DFT results

Formula  Space group  Method  Result
Cs2U2W2O13  P-1  r2SCAN meta-GGA  nearest neighbours (W–O) 1.74 Å; nearest neighbours (U–O) 1.80 Å; nearest neighbours (Cs–O) 3.09 Å
Sc5Ag2  Ibam, #72  r2SCAN meta-GGA  nearest neighbours (Sc–Ag) 2.70 Å
LiYbSb  Pnma, #62  r2SCAN meta-GGA  nearest neighbours (Li–Sb) 2.76 Å; nearest neighbours (Yb–Sb) 3.16 Å
CaCrFeP2  I-4m2  r2SCAN meta-GGA  nearest neighbours (Cr–P) 2.32 Å; nearest neighbours (Fe–P) 2.32 Å; nearest neighbours (Ca–P) 3.13 Å
Ba(NH3)2S2  P-1  r²SCAN+rVV10  nearest neighbours (N–H) 1.02 Å; nearest neighbours (S–S) 2.11 Å; nearest neighbours (Ba–N) 3.00 Å
CsNpSn2Br8  P-1  r²SCAN+rVV10  nearest neighbours (Sn–Br) 2.68 Å; nearest neighbours (Np–Br) 2.86 Å; nearest neighbours (Cs–Br) 3.49 Å
C13H14N2O6S  P-1, #2  r²SCAN+rVV10  nearest neighbours (H–O) 1.01 Å; nearest neighbours (H–N) 1.03 Å; nearest neighbours (C–H) 1.08 Å; nearest neighbours (C–O) 1.25 Å; nearest neighbours (C–C) 1.38 Å; nearest neighbours (O–S) 1.47 Å
Y5CuS4  C2/m, #12  r2SCAN meta-GGA  nearest neighbours (Y–Cu) 2.74 Å; nearest neighbours (Y–S) 2.76 Å
Hf4MoGe3  I4/mcm, #140  r2SCAN meta-GGA  nearest neighbours (Ge–Ge) 2.64 Å; nearest neighbours (Mo–Mo) 2.64 Å; nearest neighbours (Mo–Ge) 2.67 Å; nearest neighbours (Hf–Ge) 2.77 Å
SrYSb  I4/mmm  r²SCAN+rVV10  nearest neighbours (Y–Sb) 3.26 Å; nearest neighbours (Sr–Sb) 3.40 Å
Ca3Ag4Zn4  C2/m, #12  r2SCAN meta-GGA  nearest neighbours (Ag–Zn) 2.56 Å; nearest neighbours (Ca–Ag) 3.19 Å
La3Sn5  Cmcm, #63  r2SCAN meta-GGA  nearest neighbours (Sn–Sn) 3.04 Å; nearest neighbours (La–Sn) 3.22 Å
C10H13Cl3CoN4  Cc, #9  r²SCAN+rVV10  nearest neighbours (N–H) 1.01 Å; nearest neighbours (C–H) 1.08 Å; nearest neighbours (C–N) 1.33 Å; nearest neighbours (Co–N) 2.01 Å; nearest neighbours (H–Cl) 2.18 Å; nearest neighbours (Co–Cl) 2.25 Å
Rb2BaPb2S4  C2/m, #12  r²SCAN+rVV10  nearest neighbours (Pb–S) 2.61 Å; nearest neighbours (Ba–S) 3.11 Å; nearest neighbours (Rb–S) 3.36 Å
HfZrAl2  P4/mmm, #123  r2SCAN meta-GGA  nearest neighbours (Hf–Al) 2.98 Å; nearest neighbours (Zr–Al) 2.98 Å
YRhAs  P21/m, #11  r2SCAN meta-GGA  nearest neighbours (Rh–As) 2.50 Å; nearest neighbours (Y–As) 2.85 Å